With rSCAN, we obtain for SnHgSe (space group P3m1) (remark: doubtful: the gap is so narrow that the bands may be inverted) a harmonic average of the effective mass of holes over crystal directions of 0.400 m_e.